Simulation summary

[DFT-r2SCAN] Co3Ni (space group I4/mmm, no. 139), +2% uniaxial strain along [110]: electronic DOS in a window of about ±0.2 eV centered on the Fermi energy = 0.794 states/eV per atom, electron spin polarization in an energy window around E_F = -66.61 %, maximum site-projected spin moment = 1.939 μ_B, strain energy per atom = 3.300 meV/atom, applied uniaxial stress (σ > 0 for tension) = 4.671 GPa
[DFT-r2SCAN] Ag2HgSnS2Se2 (space group Fmm2, no. 42) (remark: doubtful): imaginary part of the refractive index at 589 nm = 0.760
[DFT-HSE06] CdHg4Se3STe (space group C2221, no. 20), +2% biaxial strain in the (010) plane, other dimensions held: strain energy per atom = 7.484 meV/atom, ⟨σ_∥⟩ (tension positive) = 1.929 GPa
[DFT-HSE06] NaBiAg2Cl6 (space group R3), at 6 GPa: cell length a = 6.934 Å, unit cell dimension c = 16.30 Å, crystallographic density D_x = 4.847 g/cc, mean NN distance = 2.552 Å, avg. NN distance at the Bi site (6 neighbors) = 2.667 Å
[DFT-HSE06] alpha-B, -1.6% uniaxial strain along [11-20] (remark: doubtful): electron effective mass = 0.60 m₀ [observed: unstrained B (β-rhombohedral, R-3m): electron mass = 4.5 m_e]
[r2SCAN+SOC] Co4RuNi (space group P-6m2, no. 187): magnetic moment = 1.27 Bohr magnetons per atom
[MN15-L] MnGa2S2Se2 (space group P1, no. 1): maximum site-projected spin moment = 4.581 μ_B
[DFT (LDA)] W2Si (space group P-31m): volume = 17.2 Å^3/atom
[SCAN] Ti2PtAl3 (space group P63/mmc, no. 194) (remark: doubtful: it includes the strain energy of another functional's geometry): E_form = -0.87 eV per atom
[rigid-ion Morse (force field)] ScZn3AlO6 (space group R3m, no. 160), at 4.5 GPa: volume = 10.8 Å^3/atom
[DFT-PBEsol] Cu2RhCo4Ni (space group P4/mmm, no. 123): electronic DOS in a window of about ±0.2 eV centered on the Fermi energy = 1.319 states/eV per atom, electron spin polarization in an energy window around E_F = -69.56 %, maximum site-projected spin moment = 1.693 μ_B, atomic orbital magnetic moment (most magnetic element) = 0.099 μ_B, modulus of rigidity (Hill average) = 88.88 GPa, E_VRH = 234.7 GPa
[BLYP] BaCrV2O8 (space group P-3m1): magnetic moment = 0.17 Bohr magnetons per atom
[HSE06+D3(BJ)] C2As2F12N2Te4 (space group P21/c, no. 14): volume = 18.5 Å^3/atom
[PET-MAD-S 1.6 (machine-learned potential)] Cd3Zn3S2Se4 (space group P3m1): E_form = -0.83 eV per atom
[rVV10] C10H12Cl2AgN4O2 (space group P-1, no. 2), at 1.5 GPa: volume = 9.7 Å^3/atom
[DFT-PBEsol] InGaAl2O6 (space group Cm, no. 8): static ε_r = 14.5